Sr2Ta2O7 [Cmcm], +2.25% shear strain between [100] and [001] by DFT (PBEsol) (remark: without LO-TO splitting) => top zone-centre optical mode 865 cm^-1
F$_{6}$HfSr [R$\bar{3}$m, rhombohedral] by r2SCAN meta-GGA (remark: without LO-TO splitting) => top zone-centre optical mode 622 cm^-1
Li2AlIrO4 [P2/m], -2% biaxial strain in the (100) plane by r2SCAN meta-GGA (remark: without LO-TO splitting) => top zone-centre optical mode 647 cm^-1
BaC$_{2}$MgO$_{6}$ [R$\bar{3}$, rhombohedral] by r2SCAN meta-GGA (remark: without LO-TO splitting) => top zone-centre optical mode 1456 cm^-1